Calculated properties

harmonic transition-state theory on r2SCAN+rVV10//rev-vdW-DF2 gives WOCl₄* + H* → WOCl₃* + HCl* on W(110) (remark: the same calculation in rev-vdW-DF2 missed its lab check on barriers; the barrier may be far too high, as the path may not begin at the reactant's lowest pose; only an estimate, as no saddle converged) a log10(kf/s⁻¹) at 200 °C, per site at unit coverages of -8.6, a log10(kf/s⁻¹) at 300 °C, per site at unit coverages of -4.5, a log10(kf/s⁻¹) at 400 °C, per site at unit coverages of -1.5 and a log10 kb (s⁻¹ per site, unit coverages) at 300 °C of 6.0.
harmonic transition-state theory on RPBE//rev-vdW-DF2 gives *SiCl₂F → *SiCl₂ + *F on NiSi₂(111) (Si-terminated) a log10 of the forward rate constant in s⁻¹ at 200 °C of -0.2, a log10 of the forward rate constant in s⁻¹ at 300 °C of 2.0, a log10 of the forward rate constant in s⁻¹ at 400 °C of 3.6 and a log10 kb (s⁻¹ per site, unit coverages) at 300 °C of 2.9.
harmonic transition-state theory on r2SCAN+rVV10//rev-vdW-DF2 gives Ta(CH₃O)₂(NH)* + CH₃OH* formation from Ta(CH₃OH)(CH₃O)₂(NH)* on the (101̄1) plane of ε-TaN with a terminating N layer (remark: the same calculation in rev-vdW-DF2 missed its lab check on barriers) a log10 of the forward rate constant in s⁻¹ at 200 °C of 7.9, a log10 of the forward rate constant in s⁻¹ at 300 °C of 9.1, a log10 of the forward rate constant in s⁻¹ at 400 °C of 9.8 and a log10 kb (s⁻¹ per site, unit coverages) at 300 °C of 1.8.
harmonic transition-state theory on optB88-vdW//rev-vdW-DF2 gives CH₃CH(CH₂)NCHCNC(CH₂)CH₃* dissociation to CH₃CH(CH₂)NCHCNC(CH₂)CH₂* + H* on Ni-terminated δ-Ni₂Si(100) (cell axes ordered b < a < c) (remark: the same calculation in rev-vdW-DF2 missed its lab check on barriers) a log10 of the forward rate constant in s⁻¹ at 200 °C of 3.1, a log10 of the forward rate constant in s⁻¹ at 300 °C of 4.7, a log10 of the forward rate constant in s⁻¹ at 400 °C of 5.9 and a log10 kb (s⁻¹ per site, unit coverages) at 300 °C of 7.5.
harmonic transition-state theory on optB88-vdW//rev-vdW-DF2 predicts that dissociation of adsorbed CHNH into CNH* and H* on Si-terminated t-MoSi₂(112) (tetragonal) (remark: the same calculation in rev-vdW-DF2 missed its lab check on barriers) has a log10 of the forward rate constant in s⁻¹ at 200 °C of 2.4, a log10 of the forward rate constant in s⁻¹ at 300 °C of 4.3, a log10 of the forward rate constant in s⁻¹ at 400 °C of 5.6 and a log10 kb (s⁻¹ per site, unit coverages) at 300 °C of 3.0.
harmonic transition-state theory on r2SCAN+rVV10//rev-vdW-DF2 gives the reaction Rh(Cp)* + O* → Rh(cyclo[CCHCHCHCH])* + OH* on Rh(211) (remark: the same calculation in rev-vdW-DF2 missed its lab check on barriers; the slab's lower magnetic state isn't used) a log10(kf/s⁻¹) at 200 °C, per site at unit coverages of 0.9, a log10(kf/s⁻¹) at 300 °C, per site at unit coverages of 3.0, a log10(kf/s⁻¹) at 400 °C, per site at unit coverages of 4.5 and a log10 kb (s⁻¹ per site, unit coverages) at 300 °C of 2.4.
harmonic transition-state theory on optB88-vdW//rev-vdW-DF2 gives the reaction Ru(EtCp)(dmpd)* + H* → Ru(dmpd)* + EtCpH* on Ru(0001) precovered with 10.1 H per nm² (1.59 nm² cell, EtCpH: 1-ethylcyclopentadiene, dmpd: 2,4-dimethylpentadienyl) (remark: the same calculation in rev-vdW-DF2 missed its lab check on clean surfaces' barriers; the search may have missed a lower arrangement of the layer; only an estimate, as no saddle converged; may be too fast, as any rise to the separated fragments isn't counted) a log10(kf/s⁻¹) at 200 °C, per site at unit coverages of -5.0, a log10(kf/s⁻¹) at 300 °C, per site at unit coverages of -1.7 and a log10(kf/s⁻¹) at 400 °C, per site at unit coverages of 0.6.
harmonic transition-state theory on r2SCAN+rVV10//rev-vdW-DF2 predicts that Mo(NH₂)* → Mo(NH)* + H* on the Mo/N-terminated β-Mo₂N(001) surface (remark: the same calculation in rev-vdW-DF2 missed its lab check on barriers) has a log10 of the forward rate constant in s⁻¹ at 200 °C of 0.2, a log10 of the forward rate constant in s⁻¹ at 300 °C of 2.5 and a log10 of the forward rate constant in s⁻¹ at 400 °C of 4.1.
harmonic transition-state theory on optB88-vdW//rev-vdW-DF2 predicts that the elementary step CH₃CCHCCH₂* → CH₂CCHCCH₂* + H* at the Ni/Si-terminated (111) surface of NiSi (remark: the same calculation in rev-vdW-DF2 missed its lab check on barriers) has a log10 of the forward rate constant in s⁻¹ at 200 °C of 2.7, a log10 of the forward rate constant in s⁻¹ at 300 °C of 4.4, a log10 of the forward rate constant in s⁻¹ at 400 °C of 5.7 and a log10 kb (s⁻¹ per site, unit coverages) at 300 °C of 3.6.
harmonic transition-state theory on rev-vdW-DF2 gives cyclo[C(CH₂CH₃)CH₂CH₂CH₂CH](ads) → cyclo[C(CH₂CH₃)CH₂CH₂CHCH](ads) + H(ads) over Si-terminated CoSi₂ (111) (remark: this method missed its lab check on barriers) a log10 of the forward rate constant in s⁻¹ at 200 °C of 4.9, a log10 of the forward rate constant in s⁻¹ at 300 °C of 6.2, a log10 of the forward rate constant in s⁻¹ at 400 °C of 7.1, a log10 kb (s⁻¹ per site, unit coverages) at 300 °C of 5.2 and a log10 of the probability of reaction per surface impingement from the gas at 300 °C of -4.8.
harmonic transition-state theory on RPBE//rev-vdW-DF2 gives CH₂CHCH_ad → CHCHCH_ad + H_ad on RhSi(011) (MnP-type, Si-terminated, axes b < a < c) a log10 of the forward rate constant in s⁻¹ at 200 °C of 6.0, a log10 of the forward rate constant in s⁻¹ at 300 °C of 7.2, a log10 of the forward rate constant in s⁻¹ at 400 °C of 8.1 and a log10 kb (s⁻¹ per site, unit coverages) at 300 °C of 8.3.
harmonic transition-state theory on r2SCAN+rVV10//rev-vdW-DF2 predicts that the reaction of an adsorbed hydrogen atom with Ti(CH₃)Cl₃* to produce surface-bound TiCl₃ and CH₄ species on the Si-terminated C49-TiSi₂(021) facet (unit cell with a < c < b) (remark: the same calculation in rev-vdW-DF2 missed its lab check on barriers; a lower minimum lies just before the saddle; DFT didn't follow the whole path) has a log10(kf/s⁻¹) at 200 °C, per site at unit coverages of 8.1, a log10(kf/s⁻¹) at 300 °C, per site at unit coverages of 8.6 and a log10(kf/s⁻¹) at 400 °C, per site at unit coverages of 9.0.
harmonic transition-state theory on r2SCAN+rVV10//rev-vdW-DF2 gives the reaction Ti(CH3CH(CH3)O)2(NH)* → Ti(CH3CH(CH3)O)(NH)* + CH3CH(CH3)O* on N/Ti-terminated TiN(100) (remark: the same calculation in rev-vdW-DF2 missed its lab check on barriers) a log10 of the forward rate constant in s⁻¹ at 200 °C of -4.9, a log10 of the forward rate constant in s⁻¹ at 300 °C of -1.8, a log10 of the forward rate constant in s⁻¹ at 400 °C of 0.3 and a log10 kb (s⁻¹ per site, unit coverages) at 300 °C of 7.6.
harmonic transition-state theory on optB88-vdW//rev-vdW-DF2 gives CH₃C(O)CHCHCHCH* + O* → CH₂C(O)CHCHCHCH* + OH* on Ir(211) (remark: the same calculation in rev-vdW-DF2 missed its lab check on barriers; the barrier may be too low, as DFT didn't follow the whole path) a log10(kf/s⁻¹) at 200 °C, per site at unit coverages of 1.0, a log10(kf/s⁻¹) at 300 °C, per site at unit coverages of 3.0, a log10(kf/s⁻¹) at 400 °C, per site at unit coverages of 4.4 and a log10 kb (s⁻¹ per site, unit coverages) at 300 °C of 0.3.
harmonic transition-state theory on r2SCAN+rVV10//rev-vdW-DF2 predicts that the reaction AlH(N(CH3)2)2* → AlH(N(CH3)2)* + N(CH3)2* on Al/Sc-terminated Al3Sc(111) (remark: the same calculation in rev-vdW-DF2 missed its lab check on barriers) has a log10 of the forward rate constant in s⁻¹ at 200 °C of 6.0, a log10 of the forward rate constant in s⁻¹ at 300 °C of 7.3, a log10 of the forward rate constant in s⁻¹ at 400 °C of 8.2, a log10 kb (s⁻¹ per site, unit coverages) at 300 °C of 8.6 and a log10 of the probability of reaction per surface impingement from the gas at 300 °C of 0.0.
harmonic transition-state theory on rev-vdW-DF2 gives the dissociation of adsorbed Cp into cyclo[CCHCHCHCH]* and H* on the Hf/N-terminated HfN(100) surface (remark: this method missed its lab check on barriers; the program warned about an electronic state) a log10 of the forward rate constant in s⁻¹ at 200 °C of -3.6, a log10 of the forward rate constant in s⁻¹ at 300 °C of -0.8, a log10 of the forward rate constant in s⁻¹ at 400 °C of 1.1 and a log10 kb (s⁻¹ per site, unit coverages) at 300 °C of 1.6.
harmonic transition-state theory on rev-vdW-DF2 predicts that the reaction Al(CH3)Cl2* → AlCl2* + CH3* on Al/Co-terminated CoAl(110) (remark: this method missed its lab check on barriers) has a log10 of the forward rate constant in s⁻¹ at 200 °C of 7.1, a log10 of the forward rate constant in s⁻¹ at 300 °C of 7.9, a log10 of the forward rate constant in s⁻¹ at 400 °C of 8.5, a log10 kb (s⁻¹ per site, unit coverages) at 300 °C of 5.2 and a log10 of the probability of reaction per surface impingement from the gas at 300 °C of 0.0.
harmonic transition-state theory on RPBE//rev-vdW-DF2 predicts that the elementary step Ta(CH₃)₃Cl₂* + AlH₂* → Ta(CH₃)₃Cl* + AlH₂Cl* on Al-terminated Al₃Ta(110) (remark: an adsorbed state has a lower form, perhaps behind a barrier; the path may rise further; only an estimate, as no saddle converged) has a log10(kf/s⁻¹) at 200 °C, per site at unit coverages of 6.7, a log10(kf/s⁻¹) at 300 °C, per site at unit coverages of 7.4 and a log10(kf/s⁻¹) at 400 °C, per site at unit coverages of 7.9.
harmonic transition-state theory on RPBE//rev-vdW-DF2 gives the surface reaction HCOOH_ads → COOH_ads + H_ads on Mo(110) with 10.7 × 10¹⁴ cm⁻² of preadsorbed O (in-plane cell area 1.12 nm²) (remark: the layer rearranges into a lower form than its reference; the layer has a lower arrangement that the search missed; the barrier may be far too high, as the path may not begin at the reactant's lowest pose; counts from the reactant's rearranged layer; the top may be too high, as its layer is in a higher form than the reactant's) a log10 of the forward rate constant in s⁻¹ at 200 °C of 5.2, a log10 of the forward rate constant in s⁻¹ at 300 °C of 6.5, a log10 of the forward rate constant in s⁻¹ at 400 °C of 7.4 and a log10 kb (s⁻¹ per site, unit coverages) at 300 °C of 0.4.
harmonic transition-state theory on RPBE//rev-vdW-DF2 predicts that the reaction SiFI* → SiI* + F* on Ru/Si-terminated CsCl-type RuSi(110) has a log10 of the forward rate constant in s⁻¹ at 200 °C of 5.2, a log10 of the forward rate constant in s⁻¹ at 300 °C of 6.5, a log10 of the forward rate constant in s⁻¹ at 400 °C of 7.4 and a log10 kb (s⁻¹ per site, unit coverages) at 300 °C of 10.9.
harmonic transition-state theory on optB88-vdW//rev-vdW-DF2 gives *SiH₃N(CH₃)₂ → *SiH₂N(CH₃)₂ + *H on NbSi₂(101̄2) (Si-terminated) (remark: the same calculation in rev-vdW-DF2 missed its lab check on barriers; it probably has a faster way to split) a log10 of the forward rate constant in s⁻¹ at 200 °C of 12.8, a log10 of the forward rate constant in s⁻¹ at 300 °C of 12.9, a log10 of the forward rate constant in s⁻¹ at 400 °C of 13.0, a log10 kb (s⁻¹ per site, unit coverages) at 300 °C of 7.7 and a log10 of the probability of reaction per surface impingement from the gas at 300 °C of 0.0.
harmonic transition-state theory on optB88-vdW//rev-vdW-DF2 predicts that the SiICH₃* → CH₃* + SiI* step on the Si-terminated PtSi(011) surface, indexed with b < a < c (remark: the same calculation in rev-vdW-DF2 missed its lab check on barriers) has a log10 of the forward rate constant in s⁻¹ at 200 °C of 0.3, a log10 of the forward rate constant in s⁻¹ at 300 °C of 2.4, a log10 of the forward rate constant in s⁻¹ at 400 °C of 4.0 and a log10 kb (s⁻¹ per site, unit coverages) at 300 °C of -2.0.
harmonic transition-state theory on r2SCAN+rVV10//rev-vdW-DF2 gives the reaction AlH(N(CH3)3)* → AlH* + N(CH3)3* on Co(0001) (remark: the same calculation in rev-vdW-DF2 missed its lab check on barriers) a log10 of the forward rate constant in s⁻¹ at 200 °C of 5.5, a log10 of the forward rate constant in s⁻¹ at 300 °C of 6.9, a log10 of the forward rate constant in s⁻¹ at 400 °C of 7.9 and a log10 kb (s⁻¹ per site, unit coverages) at 300 °C of 7.8.
harmonic transition-state theory on optB88-vdW//rev-vdW-DF2 gives the elementary step Al(C₂H₅)₂F* → Al(C₂H₅)₂* + F* at the Al/Rh-terminated (110) surface of RhAl (remark: the same calculation in rev-vdW-DF2 missed its lab check on barriers) a log10 of the forward rate constant in s⁻¹ at 200 °C of 5.6, a log10 of the forward rate constant in s⁻¹ at 300 °C of 7.2, a log10 of the forward rate constant in s⁻¹ at 400 °C of 8.4, a log10 kb (s⁻¹ per site, unit coverages) at 300 °C of 13.1 and a log10 of the probability of reaction per surface impingement from the gas at 300 °C of 0.0.